First-principles data

r²SCAN+rVV10 gives ZnTlInSnP4 in I-4 a theoretical band gap of 0.68 eV.
MACE-MPA-0 (machine-learned potential) gives ZrSn2GeO8 in I-4 a formation energy of -2.14 eV/atom.
PBEsol predicts that ZnCsAs in P6$_3$/mmc has a volume of 29.7 Å³/atom.
r2SCAN gives Be$_3$CdSTe$_3$ in R3m a formation energy of -0.52 eV/atom.